Simulation summary

DFT (PBEsol) gives the solute Sn on the (111) surface of Cu (Fm-3m) (unreconstructed, with the B step (close-packed, with a triangular microfacet), on the vicinal (332) surface with terraces 11.7 Å wide, one Sn per 7.6 Å of step, with Sn as an adatom on the terrace, in an hcp hollow) (remark: converged only to about 0.04 eV) a change in the work function from the clean surface's of -0.14 eV.